Calculated properties

Compound, Method, F-Si bond length in the transition state (breaking bond) [angstrom], Modulus of the imaginary harmonic frequency of the transition structure on a rigid slab [cm⁻¹], net Bader charge on the adsorbate in the activated complex [e], E_ZPE(TS) − E_ZPE(IS) [eV]
the reaction SiF2I* → SiFI* + F* on Co/Si-terminated CoSi2(110), rev-vdW-DF2, 2.48, 29, -0.58, -0.03